PtNbHfS6 [P3m1], +2% uniaxial strain along [11-20]
functional: rev-vdW-DF2
D(E) averaged from about 0.2 eV below to about 0.2 eV above EF: 0.294 states/eV per atom
strain energy: 3.323 meV/atom
stress along the uniaxial loading direction (positive for tension): 2.730 GPa

Pb7SSe5Te [R3m]
functional: r2SCAN
V/N: 30 Å3/atom

WHf2Si2Ge [Cmmm]
functional: PET-MAD-S 1.6 (machine-learned potential)
arithmetic mean of the Voigt and Reuss shear moduli: 36.88 GPa
polycrystalline Young's modulus (Hill): 102.2 GPa
Poisson's ratio (Voigt–Reuss–Hill average): 0.385
polycrystalline longitudinal elastic wave velocity vl: 4.187 km s⁻¹
speed of sound (shear waves, polycrystal): 1.808 km s⁻¹
θD^el: 239.2 K

CoV11 [Immm], -2.4% uniaxial strain along [001]
functional: r2SCAN
distance from vanadium to the furthest atom in its first coordination sphere: 2.633 angstrom
strain averaged over the two transverse directions: 1.000 %